The C–B complex (CSi–BSi) in 4H-SiC (4H polytype, charge 0, spin 1/2, on the quasi-cubic site of Si and the quasi-cubic site of Si, about C1 symmetry, nucleus: Si with 4 C at 1.87 to 1.90 Å, 1.9 Å from the atom with the most spin) was studied in PBEsol on HSE06 geometries, where its net spin within the atom's Voronoi cell equals 0.010 electrons.
Mg on Hf's site next to Nb on Hf's site in monoclinic HfO2 (P21/c) (charge -2, spin 1/2, about C1 symmetry, nucleus: Hf with 7 O at 1.99 to 2.28 Å, 3.38 Å from the atom with the most spin) was studied in DFT-HSE06, where its net spin within the atom's Voronoi cell equals 0.009 electrons, its local s-channel spin population (PAW-sphere projection) equals 0.001 electrons and its d contribution to the site's PAW-sphere spin magnetisation equals 0.008 electrons.
Within r²SCAN on HSE06 geometries, the Cr–Au complex (Crᵢ–Au(Si)) in diamond cubic Si (Fd-3m) (charge -1, spin 2, about Cs symmetry, nucleus: Cr with 9 Si at 2.48 to 2.80 Å and 1 Au at 2.59 Å, part of the defect and with the most spin) (remark: sensitive to the k-mesh) is found to have a net spin within the atom's Voronoi cell of 3.454 electrons.
Within r²SCAN on HSE06 geometries, the Li–Ge complex (LiAl–GeAl) in 2H-AlN (charge +1, spin 1, about C1 symmetry, nucleus: Al with 4 N at 1.86 to 1.89 Å, 1.89 Å from the atom with the most spin) (remark: the ground state is unsure) is found to have a net spin within the atom's Voronoi cell of -0.004 electrons.
Within r²SCAN on HSE06 geometries, the Ta–Hf complex (TaZr–HfZr) in monoclinic ZrO₂ (charge 0, spin 1/2, about C1 symmetry, nucleus: Ta with 7 O at 2.01 to 2.24 Å, part of the defect and with the most spin) is found to have a net spin within the atom's Voronoi cell of 0.593 electrons.
Within DD-PBE0 on HSE06 geometries, the vacancy–Si complex (VGa–SiGa) in zinc blende GaP (F-43m) (charge -1, spin 1/2, about C1 symmetry, nucleus: Ga with 4 P at 2.35 to 2.38 Å, 2.35 Å from the atom with the most spin) is found to have a net spin within the atom's Voronoi cell of 0.010 electrons.
The Ti–C complex (TiGa–CO) in β-Ga₂O₃ (C2/m) (charge 0, spin 1/2, on the Ga site with 6 O at a mean 2.00 Å and the O site with 3 Ga at a mean 1.87 Å, about Cs symmetry, nucleus: Ti with 1 C at 1.91 Å and 5 O at 1.92 to 2.15 Å, part of the defect, 1.91 Å from the atom with the most spin) was studied in PBEsol on HSE06 geometries (remark: this charge is never the stable one), where its net spin within the atom's Voronoi cell equals 0.143 electrons.
Within PBEsol on HSE06 geometries, Ru in an interstitial position (Ruᵢ) in wurtzite GaN (P6₃mc) (charge +1, spin 1/2, about Cs symmetry, nucleus: Ru with 6 N at 2.21 to 2.50 Å and 6 Ga at 2.28 to 2.69 Å, part of the defect and with the most spin) (remark: this charge is never the stable one) is found to have a net spin within the atom's Voronoi cell of 0.622 electrons.
A Sc-on-Sn substitution (ScSn) in tetragonal rutile SnO₂ (charge +1, spin 1, about C2v symmetry, nucleus: Sn with 6 O at 2.04 to 2.07 Å, 4.73 Å from the atom with the most spin, mean of 2 alike) was studied in PBEsol on HSE06 geometries (remark: not a gapped ground state in this method), where its net spin within the atom's Voronoi cell equals -0.001 electrons.
Within r²SCAN on HSE06 geometries, the F–Al complex (FO–AlZr) in hafnium zirconium oxide HfZrO₄ (Pc) (polar orthorhombic phase, Hf and Zr in alternate (001) planes, charge -1, spin 1/2, on the O site with 1 Hf and 2 Zr at a mean 2.11 Å, about C1 symmetry, nucleus: F with 1 Al at 1.93 Å, 1 Hf at 2.42 Å and 1 Zr at 2.47 Å, part of the defect, 2.47 Å from the atom with the most spin) is found to have a net spin within the atom's Voronoi cell of 0.050 electrons.
Within DFT-HSE06, S on O's site next to Zr on Si's site in alpha-quartz SiO2 (P3221) (charge -1, spin 1/2, about C1 symmetry, nucleus: Si with 3 O at 1.63 Å and 1 S at 2.02 Å, 3.37 Å from the atom with the most spin) is found to have a net spin within the atom's Voronoi cell of 0.052 electrons, a p-orbital spin population in the atom's PAW sphere of 0.005 electrons and a d contribution to the site's PAW-sphere spin magnetisation of 0.006 electrons.
Within r²SCAN on HSE06 geometries, Cr on Si's site in zinc-blende SiGe (F-43m) (an ordered alloy, charge -1, spin 3/2, about C3v symmetry, nucleus: Ge with 3 Si at 2.37 to 2.40 Å and 1 Cr at 2.46 Å, 2.46 Å from the atom with the most spin, mean of 3 alike) (remark: may be spin-contaminated) is found to have a net spin within the atom's Voronoi cell of -0.107 electrons.
An Y-on-La substitution (YLa) in A-type La₂O₃ (charge -1, spin 1/2, about Cs symmetry, nucleus: La with 7 O at 2.37 to 2.86 Å, with the most spin) was studied in PBEsol on HSE06 geometries (remark: the defect's images may have set the spin's place), where its net spin within the atom's Voronoi cell equals 0.082 electrons.
The vacancy–Ti complex (VHf–TiHf) in hafnon (HfSiO₄) (charge -1, spin 1/2, about C1 symmetry, nucleus: Si with 4 O at 1.61 to 1.69 Å, 1.69 Å from the atom with the most spin) was studied in PBEsol on HSE06 geometries (remark: this charge is never the stable one), where its net spin within the atom's Voronoi cell equals -0.004 electrons.